Simulation summary

A Zn atom (bonded to 5 O; to 6 O without the defect; 2.48 Å from the defect) at interstitial H (charge -1; as H on metal; nearest metals In at 1.9 Å, Zn at 1.9 Å, Zn at 2.5 Å, In at 3.2 Å and In at 3.3 Å) in amorphous InGaZnO4 (cooled at 3 K/ps) was studied in r2SCAN (remark: not checked against measurements; a learned potential made the glass; usually not the lowest form at this charge; includes a lasting rearrangement of the glass; without the cell's charged background, about 0.2 eV higher per unit of positive charge; with the core hole its sign may differ), where its initial-state ΔBE(Zn 1s) vs. the Zn mean in the defect-free film equals 0.38 eV and its Zn 1s binding energy shift in the initial-state approximation, relative to the same atom without the defect equals 0.52 eV.